| crystal | system | functional | remark | H-As bond length of the newly formed bond in the product [angstrom] |
|---|---|---|---|---|
| otherwise clean GaAs(001)-c(4×4)β | reaction C2H5* → H* + C2H4(g) (β-hydride elimination; the group's β H atom goes to a surface As atom that is bonded to its site) at the two atoms of one dimer (As-C2H5 and bare As), the dimer is the middle one of its block, 1.28 nm² cell | r2SCAN+rVV10 | other bonds change too | 1.54 |